First-principles data

Zn3CdSe4O12 (P-1) by PBE+D3 (remark: doubtful: it includes the strain energy of another functional's geometry) -> ΔH_mix relative to CdSeO3 (Pnma) and ZnSeO3 (Pnma) 4.539 meV/atom
triclinic ZnCd3Se4O12 (P-1, no. 2) by hybrid DFT (HSE06) (remark: doubtful: it includes the strain energy of another functional's geometry) -> ΔH_mix relative to CdSeO3 (Pnma) and ZnSeO3 (Pnma) 4.737 meV/atom